Computed values

formula; case; functional; remark; result
bare α-Al2O3(0001); "C atom (bonded to 3 H and C; one of 2 alike) of intact adsorbed HNEt2, coverage 0.73 per nm²"; HSE06 ΔSCF on r²SCAN+rVV10 geometries; not checked against measurements; core-level C 1s binding-energy shift (relative to C bonded to 3 H and C in gaseous HNEt2) -0.32 eV
Pt(111) (clean surface); "C atom (in C2H5Ga; bonded to 2 H, C and Ga) of reacted GaEt3 (split into C2H5Ga (on Pt) and 2 × C2H5 (on Pt)), coverage 0.94 per nm²"; r²SCAN ΔSCF on r²SCAN+rVV10 geometries; "not checked against measurements; other products may be lower"; "core-level C 1s binding-energy shift (relative to C bonded to 2 H, C and Ga in gaseous GaEt3, after adding the adsorbate-free surface's work function) -0.01 eV; initial-state part of the C 1s shift (relative to C bonded to 2 H, C and Ga in gaseous GaEt3, after adding the adsorbate-free surface's work function) 2.04 eV; final-state (screening) part of the C 1s shift (relative to C bonded to 2 H, C and Ga in gaseous GaEt3, after adding the adsorbate-free surface's work function) -2.05 eV"
Ta(110) (clean surface); "C atom (in C8H10O2Ru; bonded to 3 H and C; one of 2 alike) of the adsorbed product of the step Ru(dmbd)(CO)3 → Ru(dmbd)(CO)2* + CO* (dmbd = 2,3-dimethylbutadiene), coverage 0.81 per nm²"; PBEsol ΔSCF on r²SCAN+rVV10 geometries; "not checked against measurements; the product may have lower forms; a charge-transfer final state, so the main line may lie higher"; core-level C 1s binding-energy shift (relative to C bonded to 3 H and C in gaseous Ru(dmbd)(CO)3, after adding the adsorbate-free surface's work function) -1.43 eV
(2×1)-reconstructed Si(100) surface with one Si–OH and one Si–H per dimer, all Si–OH on the same side of the row; "C atom (in a molecule with no bond to the surface; bonded to 3 H and N; one of 3 alike) of intact adsorbed NMe3, coverage 0.85 per nm²"; HSE06 ΔSCF on r²SCAN+rVV10 geometries; "not checked against measurements; the surface is metastable, as it has a lower form"; core-level C 1s binding-energy shift (relative to C bonded to 3 H and N in gaseous NMe3) -0.59 eV
gaseous ethylamine (EtNH2); C atom (bonded to 3 H and C), isolated molecule; CCSD(T) with a fixed core hole on r²SCAN+rVV10 geometries; -; C 1s binding energy shift relative to C bonded to 4 H in gas-phase CH4 -0.25 eV
(2×1)-reconstructed Ge(100) surface with one Ge–OH and one Ge–H per dimer, all Ge–OH on the same side of the row; "C atom (in C2H5; bonded to 2 H and C, and to Ge of the surface) of reacted ZnEt2 (split into C2H6OZn (with OH from the slab, on O) and C2H5 (on Ge)), coverage 0.78 per nm²"; PBEsol ΔSCF on r²SCAN+rVV10 geometries; "not checked against measurements; other products may be lower"; C 1s core-level shift vs. C bonded to 2 H, C and Zn in gas-phase ZnEt2 -0.89 eV
clean wurtzite ZnO(10-10); "C atom (in C9H21O3Ti; bonded to H, O and 2 C; C-O 1.42 Å, C-C 1.52 Å) of the adsorbed product of the step Ti(OiPr)4 → Ti(OiPr)3* + OiPr*, coverage 0.75 per nm²"; HSE06 ΔSCF on r²SCAN+rVV10 geometries; "not checked against measurements; the product may have lower forms"; core-level C 1s binding-energy shift (relative to C bonded to H, O and 2 C in gaseous Ti(OiPr)4) 0.68 eV
SiO2 on 4H-SiC(1-100); "C atom (bonded to 1 C at 1.51 Å and 3 Si at 1.94 to 1.98 Å; bonded to the added C; 1.1 Å into the 4H-SiC from the interface) at interstitial C (charge +1; spin moment 1 μB; 0.9 Å into the 4H-SiC from the interface) in a stack"; r²SCAN ΔSCF on HSE06 geometries; "atoms' shifts narrowly missed their lab check; one small model of the interface; the mean of any spin-split line; includes a wider rearrangement of the stack; atoms move off their sites"; change in the same atom's C 1s binding energy on introducing the defect 1.56 eV
α-cristobalite SiO2(101) with 4.9 single silanols per nm²; "C atom (in C10H16, which has no bond to the surface; bonded to H and 3 C) of reacted Sr(C5Me5)2 (split into C10H15Sr (on O) and C10H16 (with H from the slab, with no bond to the surface)), coverage 0.61 per nm²"; r²SCAN ΔSCF on r²SCAN+rVV10 geometries; "not checked against measurements; other products may be lower"; "core-level C 1s binding-energy shift (relative to C bonded to 3 C and Sr in gaseous Sr(C5Me5)2) 1.25 eV; initial-state part of the C 1s shift (relative to C bonded to 3 C and Sr in gaseous Sr(C5Me5)2) 1.21 eV; final-state (screening) part of the C 1s shift (relative to C bonded to 3 C and Sr in gaseous Sr(C5Me5)2) 0.04 eV"
β-Si3N4 (0001) surface without adsorbates; "C atom (bonded to 3 H and C; 2.3 Å above the adsorbate-free surface's top heavy atom) of intact adsorbed SiH2(NHtBu)2, coverage 0.67 per nm²"; HSE06 ΔSCF on r²SCAN+rVV10 geometries; "not checked against measurements; the surface is metastable, as it has a lower form; partly dissociated, with a bond stretched by over 18%; at best metastable, as a reacted form is lower"; core-level C 1s binding-energy shift (relative to C bonded to 3 H and C in gaseous SiH2(NHtBu)2) -0.52 eV
bare monoclinic-phase HfO2 (001) substrate; "C atom (bonded to 3 H and N; one of 2 alike) of intact adsorbed SiMe3(NMe2), coverage 0.95 per nm²"; PBEsol ΔSCF on r²SCAN+rVV10 geometries; "not checked against measurements; the surface is metastable, as it has a lower form; a bond of the surface opens"; C 1s binding energy shift vs. C bound to 3 H and N in gas-phase DMATMS 0.20 eV
hydroxylated anatase TiO2(001), with 4.7 terminal OH per nm²; "C atom (bonded to 3 H and N; one of 2 alike) of intact adsorbed 1,3-dimethylimidazol-2-ylidene, coverage 0.78 per nm²"; PBEsol ΔSCF on r²SCAN+rVV10 geometries; "not checked against measurements; the real surface's full reconstruction is left out; at best metastable, as a reacted form is lower"; core-level C 1s binding-energy shift (relative to C bonded to 3 H and N in gaseous IMe) -0.43 eV
bare InAs(110); "C atom (in C2H6In; bonded to 3 H and In; one of 2 alike) of the adsorbed product of the step InMe3 → InMe2* + Me*, coverage 0.64 per nm²"; PBEsol ΔSCF on r²SCAN+rVV10 geometries; "not checked against measurements; the product may have lower forms"; C 1s CLS (ref.: C bonded to 3 H and In in InMe3 gas) -0.93 eV
Ru(0001) (clean surface); "C atom (bonded to 3 H and C; one of 8 alike) of intact adsorbed Ti(OiPr)4, coverage 0.63 per nm²"; RPBE ΔSCF on r²SCAN+rVV10 geometries; not checked against measurements; core-level C 1s binding-energy shift (relative to C bonded to 3 H and C in gaseous Ti(OiPr)4, after adding the adsorbate-free surface's work function) -0.27 eV
Cu(111) (clean surface); C atom (bonded to 2 H, C and In) of intact adsorbed (3-dimethylaminopropyl)dimethylindium, coverage 1.14 per nm²; RPBE ΔSCF on r²SCAN+rVV10 geometries; "not checked against measurements; partly dissociated, with a bond stretched by over 18%; at best metastable, as a reacted form is lower"; core-level C 1s binding-energy shift (relative to C bonded to 2 H, C and In in gaseous InMe2(dmp), after adding the adsorbate-free surface's work function) -1.15 eV
AlN(10-10) with one NH2 on each surface Al atom and one H on each surface N atom; "C atom (in C2H3O2, which has no bond to the surface; bonded to 2 O and C) of reacted acetic acid (split into C2H3O2 (with no bond to the surface) and H (on N)), coverage 1.08 per nm²"; r²SCAN ΔSCF on r²SCAN+rVV10 geometries; "not checked against measurements; other products may be lower"; "C 1s core-level shift (CLS) from the line of C with bonds to 2 O and to C in gas-phase AcOH -3.20 eV; initial-state contribution to the C 1s core-level shift relative to C bonded to 2 O and C in gas-phase AcOH -1.54 eV; core-hole screening contribution to the C 1s binding energy shift with respect to C bound to 2 O and another C in gaseous AcOH -1.66 eV"